Calculated properties

[r²SCAN] Ta2Mo3Co3 in Amm2: DOS near EF (about ±0.2 eV) = 1.179 states/eV per atom
[r²SCAN] W3Mo2N5 in Cm, +1% biaxial strain in the (100) plane, other dimensions held: DOS near EF (about ±0.2 eV) = 0.504 states/eV per atom, mean biaxial stress (tension positive) = 7.939 GPa
[PBE] β1-NiZn in P4/mmm: DOS near EF (about ±0.2 eV) = 0.310 states/eV per atom, average electron speed at the Fermi level = 7.324 10⁵ m/s
[r²SCAN] TaMo in Cmmm, +0.75% biaxial strain in the (100) plane: DOS near EF (about ±0.2 eV) = 0.721 states/eV per atom, average electron speed at the Fermi level = 6.542 10⁵ m/s
[LDA] HfMoCN in P3m1: DOS near EF (about ±0.2 eV) = 0.336 states/eV per atom, average electron speed at the Fermi level = 3.690 10⁵ m/s
[GFN1-xTB (tight binding)] GeSi3C3Sn in P3m1, +0.75% biaxial strain in the (10-10) plane: DOS near EF (about ±0.2 eV) = 0.131 states/eV per atom, strain energy per atom = 1.448 meV atom⁻¹, mean biaxial stress (tension positive) = 2.209 GPa
[PBEsol] Sr2ZrRuO6 in P4/mmm, tetragonal: DOS near EF (about ±0.2 eV) = 0.309 states/eV per atom, spin polarization near EF = -28.85 %, largest local magnetic moment (spin contribution) = 1.356 μB
[TPSS] MnFePtNi in Pmmm, -1.5% uniaxial strain along [100]: DOS near EF (about ±0.2 eV) = 1.009 states/eV per atom, spin polarization near EF = -52.72 %, largest local magnetic moment (spin contribution) = 3.406 μB